We ran HISS on V_Zn decorated with H near the a-Al2O3/a-InGaZn4O7 interface (at a depth of 2.4 Å in amorphous InGaZn4O7 from interface 1) (remark: one site in one model; shallow levels aren't counted) and found that its preferred charge state for a Fermi level at the valence band top of amorphous InGaZn4O7 is 1 e and its most stable charge state when E_F lies at the CBM of a-InGaZn4O7 is -1 e.